Computed values

Compound & Symmetry & System & Functional & Remark & Result \\
\hline
CdZnTe2 & R3m & - & r2SCAN meta-GGA & - & volume 31.6 Å³ per atom \\
YAl$_{3}$Sb$_{4}$ & No. 25 & - & DFT (PBEsol) & doubtful: it relaxed to a cell whose proportions differ from the given one's by over 8% & theoretical band gap 0.00 eV \\
GeTiO$_{3}$ & No. 148 & - & MACE-MPA-0 (machine-learned potential) & - & volume 14.7 Å³ per atom \\
SnGeSi$_{2}$O$_{8}$ & No. 71 & uniaxial strain ε = -1% along [100] & CHGNet 0.3.0 (machine-learned potential) & - & volume 9.5 Å³ per atom \\
Ir$_{3}$Pb & No. 221 & - & MACE-MPA-0 (machine-learned potential) & without LO-TO splitting & highest zone-center phonon frequency 138 cm⁻¹ \\
ordered Sn$_{0.25}$Ge$_{0.375}$Si$_{0.375}$ & No. 156 & - & DFT (PBE) & - & formation energy 0.13 eV per atom \\
VCr$_{3}$Si$_{4}$ & No. 146 & biaxially strained by +1.6% in the (0001) plane & r2SCAN meta-GGA & - & density of states within about 0.2 eV of the Fermi level 0.842 states/eV per atom \\
Mg$_{2}$AlTaO$_{6}$ & No. 123 & - & DFT (PBE) & doubtful & hole mass (harmonic mean over directions) 1.474 m_e \\
In4AlP5 & Imm2 & - & AM05 & - & mean electron effective mass 0.08 electron masses \\
Sn2Si3C5 & R3m & - & MACE-MPA-0 (machine-learned potential) & - & volume 12.8 Å³ per atom \\
ScNiP & No. 216 & - & DFT (PBEsol) & - & formation energy -1.11 eV per atom \\
ScLuIn$_{2}$O$_{6}$ & No. 164 & - & DFT (PBE) & - & formation energy -2.50 eV per atom \\